Computed values

r²SCAN gives CrSr₃N₃ (space group P6₃/m, No. 176) a magnetic moment per atom of 0.00 μB per atom.